{"formula": "V-Mn-Ga compound VMnGa", "sg": "I4mm, #107", "xc": "DFT-HSE06", "bulk modulus B0 [GPa]": 200}
{"formula": "WPt2Ni2", "sg": "C2/m", "xc": "DFT-HSE06", "formation energy from the elements [eV/atom]": -0.19}
{"formula": "V-Ni compound VNi5", "sg": "Cmmm, #65", "xc": "DFT-HSE06", "electronic density of states near the Fermi level (within about 0.2 eV) [states/eV per atom]": 0.573}
{"formula": "Ti-Rh-Ag compound TiRhAg2", "sg": "I4/mmm, #139", "xc": "MACE-MPA-0 (machine-learned potential)", "volume [Å³ per atom]": 16.0}